[r²SCAN ΔSCF] amorphous InZnO_x (In/Zn = 1/2), O atom (neighbours Zn at 1.93 Å (which has 4 O), Zn at 1.96 Å (4 O), In at 2.22 Å (6 O), In at 2.32 Å (5 O)), quenched sample no. 1, free of defects (remark: not checked against measurements; a learned potential made the glass): XPS chemical shift ΔEb of the O 1s level relative to its mean in the defect-free film = 0.11 eV
[r²SCAN on PBEsol geometries] Cu (copper) in Fm3̄m, cubic, substitutional Al (Cu site) at the 1/2⟨110⟩ dislocation of edge character, 1/2⟨110⟩(111) slip system, dislocation line along ⟨112⟩, one defect every 8.7 Å along the dislocation (remark: this method missed its lab check): dislocation binding energy Eb (Eb > 0 means attraction) = 0.12 eV
[HSE06 ΔSCF on r²SCAN+rVV10 geometries] bare α-Al2O3(0001), surface Al atom (bonded to 3 O, and to F of the adsorbate; 0.2 Å above the adsorbate-free surface's top heavy atom) beside reacted SiMe3F (split into C2H6FSi (on Al and O) and CH3 (on Al)), coverage 0.73 per nm² (remark: its lab check passed, but had no case like this; other products may be lower): binding energy offset of the aluminum 2p3/2 photoemission peak from the substrate's own peak = 0.34 eV
[DD-PBE0 on HSE06 geometries] β-Ga2O3 in C2/m, N on O's site, charge +2, spin 1/2, on the O site with 3 Ga at a mean 1.91 Å, about C1 symmetry, nucleus: Ga with 4 O at 1.79 to 1.96 Å, 2.8 Å from the atom with the most spin: CQ(⁶⁹Ga) = 46.2 MHz, Voronoi atomic spin population ρ = 0.000 electrons